DFT results

Compound & Space group & Case & Theory & Remark & Result \\
\hline
GaAs (F-43m) at a substitutional Sn doping level of 8.1×10²⁰ cm⁻³ (Ga-site dopant fraction x = 3.7%) & - & periodically repeated neutral dopants, lattice constants fixed at the undoped r2SCAN values, no SOC & HSE06 on r2SCAN geometries & this method missed its lab check & rise of the absorption edge (undoped host with as many electrons in rigid bands) 0.811 eV; optical effective mass (undoped host with as many electrons in rigid bands) 0.204 m_e; unscreened plasma energy (undoped host with as many electrons in rigid bands) 2.34 eV \\
low-density a-InGaZnO₄ (ρ = 4.75 g/cm³) & - & In atom (bonded to 5 O; 2.79 Å from the defect) at interstitial H (charge -1; as H on metal; nearest metals In at 1.9 Å, In at 2.1 Å, In at 2.8 Å, In at 2.8 Å and Zn at 2.9 Å) & HSE06 on r2SCAN geometries & such values missed their lab check, which had only other elements; a learned potential made the glass; the structure isn't a minimum in HSE06; usually not the lowest form at this charge; the sign means little, as η is near 1 & quadrupole coupling C_Q of ¹¹⁵In -147 MHz \\
amorphous HfO₂ with 6.7 OH per 100 Å² of surface & - & 1-hexyne adsorbed, in-plane cell area 1.19 nm² & transition-state theory on HSE06-D3(BJ)//r2SCAN+rVV10 & not checked against measurements; one patch of a glass that a learned potential made & Arrhenius activation energy of molecular desorption (250 °C) 1.03 eV; log10 of the rate constant of molecular desorption in s⁻¹ (150 °C) 4.8; log10 of the rate constant of molecular desorption in s⁻¹ (250 °C) 7.2; log10 of the rate constant of molecular desorption in s⁻¹ (350 °C) 8.8; log10 of the rate constant of molecular desorption in s⁻¹ (450 °C) 9.9 \\
trigonal silicon dioxide (SiO₂) & P3₁21 & alpha-quartz form, loaded perpendicular to (0001), transverse cell dimensions held constant & r2SCAN meta-GGA & - & true tensile stress (at 1.2% tensile strain) 1.29 GPa; true tensile stress (at 3% tensile strain) 3.08 GPa; true tensile stress (at 6% tensile strain) 5.96 GPa; true tensile stress (at 9% tensile strain) 8.69 GPa; true tensile stress (at 12% tensile strain) 14.1 GPa; true tensile stress (at 13.5% tensile strain) 17.3 GPa \\
ZrBr₂⁺ + Cl + 2e⁻ channel in electron ionization of gaseous ZrClBr₂ & - & - & CCSD(T)//ωB97X-D3(BJ) & not checked against measurements & thermochemical threshold energy at 0 K 12.43 eV \\
wz-AlN with a cation-site Lu concentration of 16.7% & - & zero stress, single Al₄₀Lu₈N₄₈ SQS, monodomain state & r2SCAN+rVV10 & not checked against measurements & piezoelectric constant e33 1.85 C/m²; piezoelectric constant e31 -0.70 C/m²; piezoelectric constant e15 -0.32 C/m²; piezoelectric constant e31,f of a clamped film -1.48 C/m² \\
monoclinic (P21/c) HfO2 with Ba on 3.12% of the cation sites and compensating vacancies on 1.56% of the O sites & - & stress-free, one quasi-random Hf31BaO63 cell & r2SCAN+rVV10 & - & monoclinic angle 99.0 degrees; volume per cation site 34.49 Å³ \\
bare Si₀.₅Ge₀.₅(100) in the p(2×2) buckled-dimer reconstruction & - & surface Si atom (bonded to 3 Ge, and to N of the adsorbate; 0.4 Å below the adsorbate-free surface's top heavy atom) beside reacted SiMe2(NMe2)2 (split into C4H12NSi (on Ge and Si) and C2H6N (on Si)), surface coverage 0.82 nm⁻² & PBEsol ΔSCF on r2SCAN+rVV10 geometries & its lab check passed, but had no case like this; one random arrangement of the alloy; other products may be lower & core-level Si 2p3/2 binding energy (from the vacuum level of the adsorbate-free surface, calibrated to one measured line) 104.70 eV; core-level Si 2p3/2 binding-energy shift (relative to the substrate's own line) 0.40 eV \\